Simulation summary

RbBi2F7 (Cmm2)
functional: DFT (PBE)
V/N: 19.5 Å³ per atom